Within r2SCAN+rVV10, the initially clean β-Si₃N₄(101̄0) surface with 2 N replaced by 3 O at each of 2.3 sites per nm² (surface unit cell of 1.32 nm²) (remark: a rebuilt layer, which a real surface needn't reach; from a provisional projection) is found to have a baseline mean ICOHP per surviving Si–N back bond, prior to modification, surface Si that goes on to bond 1 added O of -7.81 eV and a mean ICOHP of remaining silicon–nitrogen back bonds after the modification at surface Si attached to 1 added O of -8.01 eV.
NH₂/NH₃-terminated AlN(0001) (3:1, one ligand on every top Al) after HF adsorption at 1.0 nm⁻² (surface unit cell of 1.00 nm²) was studied in r2SCAN+rVV10 (remark: from a provisional projection; the polar slab has an unscreened field), where its baseline mean ICOHP per surviving Al–N back bond, prior to modification, surface Al that goes on to bond 1 added F equals -5.86 eV and its mean ICOHP of remaining aluminum–nitrogen back bonds after the modification at surface Al attached to 1 added F equals -5.73 eV.
Within r2SCAN+rVV10, OH/H₂O-terminated GaN(0001) (3:1, one ligand on every top Ga) after HCl adsorption at 5.7 nm⁻² (surface unit cell of 1.05 nm²) (remark: a rebuilt layer, which a real surface needn't reach; from a provisional projection; the polar slab has an unscreened field; the starting surface has a lower form) is found to have a baseline mean ICOHP per surviving Ga–N back bond, prior to modification, surface Ga that goes on to bond 1 added Cl of -5.61 eV and a mean ICOHP of remaining gallium–nitrogen back bonds after the modification at surface Ga attached to 1 added Cl of -5.59 eV.